Relaxed structures from a DFT study of interstitial Co at the perfect screw dislocation in Si (Fd-3m)

They can include metastable forms and reference structures, such as a clean host or a free molecule. Learned potentials proposed many of the starting structures, and made any amorphous part.

The defect in the dipole's cell (CoSi576, charge -1), relaxed in r2SCAN:
577
Lattice="20.3435 -18.8596 1.9249 19.8426 18.8596 -1.9245 0 0 15.3992" pbc="T T T"
Si 28.89 9.816 -0.954
Si 13.284 8.962 -0.691
Si 26.658 9.069 -0.723
Si 13.279 6.607 -0.625
Si 15.504 9.769 -0.552
Si 24.412 13.01 -0.571
Si 17.765 5.873 -0.458
Si 24.445 5.926 -0.52
Si 19.974 9.037 -0.49
Si 22.196 9.844 -0.53
Si 15.503 12.127 -0.524
Si 22.189 12.203 -0.483
Si 19.983 6.681 -0.444
Si 17.721 12.932 -0.446
Si 22.249 2.768 -0.281
Si 17.794 3.519 -0.315
Si 17.699 15.287 -0.319
Si 19.91 16.104 -0.294
Si 19.848 18.456 -0.051
Si 13.574 -0.454 0.05
Si 15.739 0.361 -0.026
Si 39.055 0.382 0.005
Si 5.595 0.442 0.08
Si 28.865 0.554 0.172
Si 24.66 -3.497 0.395
Si 13.507 -2.813 0.36
Si 5.482 2.786 0.357
Si 34.347 3.398 0.427
Si 26.882 -2.68 0.538
Si 32.059 2.511 0.479
Si 11.321 -3.703 0.644
Si 7.715 3.509 0.607
Si 11.308 -6.022 0.719
Si 7.709 5.884 0.702
Si 29.143 -6.668 0.838
Si 30.02 6.655 0.833
Si 30.021 9.016 0.915
Si 9.055 -6.686 1.045
Si 9.924 6.652 1.049
Si 9.925 9.017 0.969
Si 31.358 -5.896 1.179
Si 27.783 5.954 1.176
Si 12.161 9.76 1.189
Si 25.547 9.851 1.246
Si 31.348 -3.519 1.269
Si 27.803 3.635 1.298
Si 14.411 5.841 1.346
Si 25.545 12.215 1.304
Si 6.764 -2.664 1.378
Co 29.667 2.284 1.376
Si 12.205 2.676 1.351
Si 16.633 6.642 1.441
Si 23.326 6.706 1.413
Si 16.627 8.998 1.389
Si 23.32 9.064 1.378
Si 18.847 9.804 1.433
Si 14.38 12.911 1.387
Si 4.545 -3.486 1.5
Si 33.583 -2.805 1.513
Si 14.427 3.483 1.494
Si 21.107 5.902 1.488
Si 18.839 12.159 1.473
Si 21.057 12.967 1.465
Si 10.288 -0.55 1.603
Si 18.918 2.733 1.644
Si 25.603 2.8 1.553
Si 21.129 3.545 1.626
Si 21.029 15.321 1.601
Si 33.458 -0.46 1.769
Si 25.535 0.448 1.849
Si 23.368 -0.378 1.922
Si 2.194 0.417 1.904
Si 12.408 0.352 1.884
Si 18.995 0.383 1.908
Si 35.684 0.352 1.899
Si 16.788 -0.434 1.957
Si 6.677 -0.339 2.026
Si 19.144 -16.125 2.177
Si 21.357 -15.308 2.199
Si 21.289 -3.54 2.21
Si 16.836 -2.787 2.186
Si 35.615 2.697 2.247
Si 21.341 -12.953 2.331
Si 19.087 -6.709 2.338
Si 21.307 -5.897 2.349
Si 14.623 -3.591 2.29
Si 23.501 -2.721 2.256
Si 4.355 3.575 2.283
Si 16.842 -12.253 2.375
Si 23.56 -12.148 2.407
Si 16.859 -9.885 2.424
Si 23.565 -9.79 2.439
Si 19.084 -9.07 2.381
Si 14.633 -5.946 2.42
Si 14.608 -13.077 2.472
Si 25.794 -6.623 2.513
Si 10.156 -2.774 2.512
Si 12.412 -9.095 2.622
Si 25.784 -8.98 2.577
Si 12.417 -6.746 2.63
Si 28.049 -3.483 2.581
Si 28.03 -5.853 2.702
Si 8.813 2.867 2.654
Si 31.014 3.582 2.678
Si 31.126 5.912 2.729
Si 8.712 0.561 2.93
Si 28.899 0.66 2.899
Si 28.893 9.823 2.9
Si 7.935 -5.866 3.037
Si 11.059 5.848 3.042
Si 32.507 -6.748 3.102
Si 26.663 9.066 3.146
Si 7.947 -3.497 3.154
Si 30.255 -2.753 3.223
Si 11.061 3.482 3.183
Si 13.284 6.631 3.229
Si 26.667 6.707 3.151
Si 13.279 8.993 3.162
Si 28.824 2.983 3.332
Si 24.442 5.929 3.335
Si 15.505 9.777 3.296
Si 22.193 9.837 3.316
Si 15.499 12.133 3.323
Si 24.409 13 3.266
Si 34.71 -3.592 3.434
Si 17.759 5.865 3.389
Si 19.978 6.675 3.401
Si 19.972 9.031 3.357
Si 22.188 12.195 3.364
Si 17.718 12.938 3.404
Si 36.923 -2.788 3.545
Si 3.395 -2.718 3.481
Si 15.566 2.695 3.477
Si 17.782 3.509 3.53
Si 24.459 3.575 3.463
Si 17.695 15.294 3.532
Si 22.25 2.768 3.571
Si 19.906 16.107 3.559
Si 26.834 -0.283 3.707
Si 3.242 -0.377 3.816
Si 36.87 -0.434 3.771
Si 15.611 0.353 3.831
Si 22.307 0.417 3.831
Si 32.491 0.357 3.828
Si 39.076 0.382 3.827
Si 19.834 18.457 3.82
Si 13.385 -0.461 3.932
Si 20.115 -0.402 3.86
Si 5.407 0.437 3.896
Si 22.487 -16.093 4.097
Si 18 -15.353 4.126
Si 17.958 -3.57 4.126
Si 20.17 -2.754 4.104
Si 24.659 -3.469 4.243
Si 13.493 -2.806 4.209
Si 30.388 -0.549 4.196
Si 5.472 2.795 4.206
Si 34.507 3.48 4.243
Si 17.994 -12.996 4.273
Si 24.684 -12.931 4.333
Si 20.216 -12.184 4.264
Si 20.218 -9.825 4.306
Si 22.442 -9.015 4.348
Si 15.758 -6.727 4.332
Si 22.445 -6.653 4.298
Si 17.976 -5.925 4.256
Si 13.525 -12.234 4.44
Si 15.754 -9.083 4.364
Si 24.669 -5.837 4.392
Si 26.88 -2.629 4.357
Si 32.283 2.68 4.368
Si 26.908 -12.149 4.505
Si 13.538 -9.884 4.505
Si 26.911 -9.794 4.517
Si 11.26 -3.528 4.458
Si 7.657 3.685 4.492
Si 11.266 -5.903 4.555
Si 7.669 6.004 4.567
Si 29.15 -6.682 4.69
Si 30.001 6.686 4.712
Si 29.14 -9.041 4.764
Si 9.93 9.024 4.82
Si 30.008 9.039 4.784
Si 9.05 -6.673 4.901
Si 9.922 6.666 4.894
Si 31.403 -6.02 5.014
Si 31.415 -3.7 5.083
Si 27.78 5.929 5.067
Si 12.162 9.77 5.064
Si 25.532 9.872 5.09
Si 6.773 -2.695 5.198
Si 12.214 2.647 5.228
Si 14.41 5.827 5.193
Si 16.628 8.994 5.234
Si 23.313 9.066 5.229
Si 25.531 12.226 5.155
Si 14.385 12.91 5.243
Si 4.551 -3.502 5.337
Si 14.434 3.466 5.347
Si 27.712 3.571 5.272
Si 21.099 5.905 5.337
Si 16.633 6.635 5.29
Si 23.316 6.709 5.262
Si 18.85 9.803 5.281
Si 18.844 12.161 5.318
Si 21.064 12.971 5.311
Si 33.599 -2.806 5.363
Si 25.519 2.786 5.427
Si 21.04 15.328 5.446
Si 8.692 0.531 5.451
Si 18.91 2.735 5.489
Si 21.12 3.55 5.471
Si 6.572 -0.371 5.73
Si 33.666 -0.442 5.662
Si 18.978 0.383 5.732
Si 25.704 0.442 5.659
Si 16.787 -0.436 5.759
Si 23.476 -0.37 5.764
Si 2.197 0.415 5.799
Si 35.833 0.361 5.758
Si 12.304 0.322 5.877
Si 19.147 -16.127 6.012
Si 21.363 -15.316 6.041
Si 16.829 -2.786 6.026
Si 14.619 -3.595 6.135
Si 21.297 -3.53 6.063
Si 23.513 -2.713 6.113
Si 35.668 2.701 6.098
Si 4.355 3.574 6.135
Si 21.347 -12.96 6.176
Si 16.874 -12.217 6.223
Si 19.097 -9.053 6.232
Si 19.096 -6.696 6.191
Si 21.316 -5.886 6.2
Si 14.652 -13.02 6.321
Si 23.567 -12.155 6.255
Si 16.875 -9.859 6.274
Si 23.564 -9.798 6.287
Si 14.633 -5.949 6.26
Si 12.403 -9.086 6.449
Si 25.791 -9.013 6.419
Si 12.409 -6.73 6.434
Si 25.79 -6.65 6.355
Si 28.017 -3.494 6.401
Si 8.819 2.754 6.361
Si 31.122 3.474 6.413
Si 28.014 -5.863 6.542
Si 10.166 -2.883 6.505
Si 31.129 5.847 6.553
Si 30.381 -0.588 6.69
Si 10.269 -0.578 6.781
Si 28.882 9.834 6.758
Si 7.918 -5.863 6.894
Si 30.267 -2.897 6.935
Si 11.041 5.843 6.885
Si 32.508 -6.737 6.997
Si 7.917 -3.497 7.032
Si 11.028 3.476 7.005
Si 26.638 6.754 6.987
Si 13.286 8.957 7.006
Si 26.646 9.097 6.985
Si 28.92 2.761 7.119
Si 13.28 6.603 7.073
Si 15.506 9.764 7.143
Si 24.411 13.013 7.126
Si 17.764 5.874 7.242
Si 24.43 5.934 7.184
Si 19.974 9.038 7.209
Si 22.195 9.845 7.169
Si 15.508 12.12 7.169
Si 22.189 12.204 7.217
Si 34.714 -3.594 7.285
Si 3.414 -2.718 7.322
Si 15.583 2.704 7.336
Si 24.421 3.579 7.341
Si 19.982 6.682 7.255
Si 17.724 12.93 7.252
Si 36.924 -2.787 7.403
Si 22.22 2.768 7.425
Si 17.793 3.52 7.385
Si 17.703 15.286 7.38
Si 19.914 16.103 7.405
Si 32.416 0.322 7.552
Si 22.296 0.414 7.641
Si 19.854 18.456 7.649
Si 13.575 -0.453 7.749
Si 3.371 -0.374 7.675
Si 20.089 -0.403 7.688
Si 26.672 -0.367 7.714
Si 36.884 -0.437 7.667
Si 15.74 0.362 7.673
Si 39.07 0.384 7.699
Si 5.595 0.442 7.778
Si 22.486 -16.091 7.952
Si 18.035 -15.341 7.978
Si 17.948 -3.566 7.973
Si 20.16 -2.754 7.95
Si 28.793 0.532 8.005
Si 18.01 -12.986 8.12
Si 20.228 -12.18 8.11
Si 22.441 -6.663 8.147
Si 17.967 -5.923 8.105
Si 24.65 -3.502 8.095
Si 13.507 -2.812 8.06
Si 5.479 2.786 8.056
Si 34.522 3.467 8.082
Si 24.687 -12.93 8.191
Si 20.223 -9.825 8.154
Si 15.75 -9.085 8.214
Si 22.443 -9.019 8.197
Si 15.748 -6.727 8.183
Si 24.663 -5.861 8.24
Si 26.872 -2.694 8.236
Si 32.3 2.649 8.192
Si 13.52 -12.234 8.286
Si 13.521 -9.869 8.349
Si 11.321 -3.699 8.345
Si 7.713 3.508 8.307
Si 26.902 -12.13 8.402
Si 26.907 -9.779 8.394
Si 11.307 -6.017 8.421
Si 7.707 5.882 8.402
Si 29.146 -6.672 8.535
Si 30.013 6.67 8.547
Si 29.144 -9.036 8.615
Si 30.02 9.03 8.623
Si 9.923 6.649 8.748
Si 9.924 9.012 8.668
Si 9.052 -6.672 8.752
Si 31.368 -5.92 8.877
Si 27.761 6.009 8.883
Si 12.163 9.747 8.888
Si 31.366 -3.553 8.965
Si 27.757 3.688 8.982
Si 14.41 5.842 9.047
Si 25.537 9.869 8.952
Si 25.54 12.229 9.007
Si 6.764 -2.663 9.077
Si 12.204 2.677 9.051
Si 16.633 6.642 9.141
Si 23.318 6.712 9.119
Si 16.627 8.998 9.088
Si 23.314 9.07 9.081
Si 18.847 9.804 9.134
Si 14.386 12.894 9.08
Si 4.544 -3.484 9.198
Si 33.595 -2.813 9.212
Si 14.426 3.484 9.195
Si 21.101 5.904 9.191
Si 18.839 12.16 9.174
Si 21.056 12.968 9.165
Si 10.288 -0.548 9.303
Si 18.911 2.734 9.348
Si 25.569 2.797 9.252
Si 21.118 3.548 9.335
Si 21.029 15.322 9.303
Si 33.504 -0.467 9.483
Si 23.344 -0.379 9.625
Si 2.198 0.416 9.603
Si 12.408 0.353 9.584
Si 18.995 0.383 9.609
Si 25.51 0.436 9.554
Si 35.721 0.354 9.595
Si 16.788 -0.433 9.657
Si 6.676 -0.338 9.725
Si 19.166 -16.123 9.867
Si 21.372 -15.306 9.894
Si 21.284 -3.539 9.909
Si 16.836 -2.786 9.886
Si 35.681 2.7 9.941
Si 21.347 -12.951 10.029
Si 19.091 -6.701 10.037
Si 21.309 -5.894 10.048
Si 14.623 -3.59 9.99
Si 23.495 -2.723 9.956
Si 4.352 3.574 9.985
Si 16.879 -12.223 10.07
Si 23.564 -12.148 10.105
Si 16.874 -9.864 10.122
Si 23.565 -9.79 10.138
Si 19.096 -9.058 10.079
Si 14.634 -5.946 10.12
Si 14.656 -13.029 10.16
Si 25.792 -6.628 10.211
Si 10.156 -2.77 10.213
Si 31.157 3.478 10.228
Si 12.413 -9.092 10.323
Si 25.785 -8.984 10.275
Si 12.418 -6.743 10.331
Si 28.044 -3.496 10.278
Si 28.029 -5.864 10.399
Si 8.81 2.868 10.354
Si 31.152 5.844 10.394
Si 28.811 0.566 10.518
Si 8.71 0.562 10.63
Si 28.893 9.83 10.604
Si 7.932 -5.857 10.742
Si 11.057 5.848 10.743
Si 32.514 -6.766 10.8
Si 28.915 2.872 10.819
Si 26.658 9.086 10.847
Si 7.946 -3.49 10.857
Si 30.263 -2.792 10.897
Si 11.059 3.482 10.883
Si 13.283 6.631 10.932
Si 26.657 6.733 10.861
Si 13.278 8.992 10.867
Si 24.44 5.933 11.038
Si 15.505 9.775 10.997
Si 22.19 9.84 11.02
Si 15.499 12.13 11.025
Si 24.406 13.004 10.972
Si 34.721 -3.615 11.125
Si 17.757 5.866 11.091
Si 19.976 6.676 11.105
Si 19.969 9.032 11.059
Si 22.186 12.197 11.066
Si 17.717 12.938 11.105
Si 36.926 -2.791 11.244
Si 3.395 -2.718 11.182
Si 15.564 2.695 11.179
Si 17.779 3.51 11.235
Si 24.462 3.577 11.179
Si 17.693 15.294 11.235
Si 22.251 2.768 11.274
Si 19.904 16.107 11.261
Si 26.78 -0.333 11.43
Si 3.241 -0.377 11.519
Si 36.883 -0.435 11.476
Si 32.53 0.337 11.513
Si 15.611 0.353 11.532
Si 22.302 0.417 11.541
Si 39.085 0.382 11.529
Si 19.83 18.457 11.527
Si 13.385 -0.461 11.632
Si 20.111 -0.402 11.563
Si 5.406 0.437 11.598
Si 22.484 -16.094 11.802
Si 18.045 -15.347 11.824
Si 17.958 -3.57 11.827
Si 20.169 -2.754 11.806
Si 30.411 -0.575 11.783
Si 24.644 -3.485 11.942
Si 13.494 -2.805 11.909
Si 5.469 2.795 11.909
Si 34.56 3.483 11.92
Si 18.008 -12.99 11.973
Si 24.682 -12.933 12.035
Si 20.226 -12.181 11.964
Si 20.221 -9.823 12.007
Si 22.443 -9.018 12.049
Si 15.758 -6.729 12.032
Si 22.441 -6.658 11.998
Si 17.976 -5.925 11.957
Si 32.365 2.669 12.004
Si 13.539 -12.246 12.133
Si 15.757 -9.086 12.064
Si 24.663 -5.849 12.093
Si 26.864 -2.665 12.06
Si 26.906 -12.152 12.205
Si 13.538 -9.892 12.201
Si 26.908 -9.798 12.218
Si 11.261 -3.527 12.158
Si 7.655 3.685 12.194
Si 11.268 -5.901 12.256
Si 7.667 6.004 12.269
Si 29.146 -6.69 12.389
Si 30.023 6.651 12.39
Si 29.138 -9.047 12.463
Si 9.928 9.025 12.521
Si 30.02 9.014 12.466
Si 9.051 -6.666 12.603
Si 9.92 6.667 12.595
Si 31.403 -6.039 12.707
Si 27.798 5.911 12.734
Si 31.415 -3.725 12.772
Si 12.158 9.775 12.767
Si 25.532 9.872 12.798
Si 6.772 -2.692 12.9
Si 12.213 2.647 12.929
Si 27.8 3.55 12.851
Si 14.409 5.828 12.895
Si 16.626 8.996 12.938
Si 23.313 9.066 12.93
Si 25.531 12.226 12.859
Si 14.383 12.908 12.946
Si 4.55 -3.499 13.04
Si 33.605 -2.846 13.046
Si 14.432 3.466 13.049
Si 21.1 5.905 13.039
Si 16.631 6.637 12.992
Si 23.318 6.709 12.968
Si 18.848 9.804 12.983
Si 18.842 12.161 13.02
Si 21.062 12.972 13.014
Si 25.584 2.79 13.111
Si 21.038 15.328 13.148
Si 8.692 0.532 13.152
Si 18.913 2.735 13.191
Si 21.126 3.549 13.176
Si 33.68 -0.502 13.342
Si 6.572 -0.369 13.432
Si 18.977 0.383 13.436
Si 25.714 0.444 13.386
Si 16.787 -0.436 13.461
Si 23.483 -0.367 13.469
Si 2.194 0.414 13.504
Si 35.824 0.353 13.453
Si 12.304 0.322 13.577
Si 19.141 -16.13 13.733
Si 16.83 -2.787 13.727
Si 21.358 -15.319 13.752
Si 14.619 -3.596 13.835
Si 21.299 -3.528 13.764
Si 23.516 -2.712 13.815
Si 35.605 2.686 13.838
Si 4.352 3.573 13.839
Si 21.344 -12.962 13.882
Si 16.883 -12.215 13.923
Si 19.1 -9.052 13.932
Si 19.097 -6.695 13.892
Si 21.317 -5.885 13.901
Si 14.665 -13.02 14.019
Si 23.564 -12.158 13.958
Si 16.879 -9.857 13.975
Si 23.561 -9.802 13.989
Si 14.634 -5.951 13.961
Si 31.202 3.472 13.982
Si 12.408 -9.092 14.146
Si 25.788 -9.019 14.12
Si 12.41 -6.734 14.132
Si 25.785 -6.658 14.056
Si 28.007 -3.509 14.102
Si 8.82 2.754 14.061
Si 28.008 -5.873 14.242
Si 10.166 -2.883 14.205
Si 31.155 5.831 14.238
Si 30.379 -0.62 14.263
Si 10.269 -0.578 14.481
Si 7.918 -5.862 14.596
Si 30.256 -2.907 14.606
Si 11.041 5.844 14.586
Si 32.502 -6.73 14.702
Si 7.917 -3.497 14.732
Si 29.041 2.77 14.654
Si 11.028 3.477 14.705
Si 26.663 6.719 14.679
Si 34.707 -3.6 14.988
Si 3.413 -2.718 15.025
Si 15.584 2.703 15.035
Si 24.462 3.573 15.03
Si 36.916 -2.787 15.104
Si 32.397 0.259 15.18
Si 22.304 0.414 15.344
Si 3.37 -0.375 15.378
Si 20.095 -0.402 15.39
Si 36.865 -0.436 15.372
Si 26.728 -0.345 15.426
Si 22.482 -16.092 15.66
Si 17.991 -15.355 15.698
Si 17.951 -3.565 15.674
Si 20.163 -2.753 15.652
Si 17.994 -12.999 15.829
Si 20.216 -12.188 15.814
Si 22.441 -6.663 15.849
Si 17.969 -5.922 15.806
Si 24.686 -12.93 15.894
Si 20.217 -9.83 15.857
Si 15.753 -9.083 15.915
Si 22.44 -9.022 15.898
Si 15.75 -6.726 15.884
Si 24.664 -5.858 15.94
Si 13.529 -12.231 15.985
Si 13.528 -9.868 16.049
Si 26.901 -12.129 16.104
Si 26.907 -9.778 16.096
Si 29.143 -9.033 16.316
